formula; space group; theory; interband ε2 (3 eV); interband ε2 (5 eV)
Mg6InSn2; No. 71; DFT-r2SCAN; 7.5; 1.4
Ca2Ir3AuGe4; P-4m2; DFT-r2SCAN; 7.2; 6.4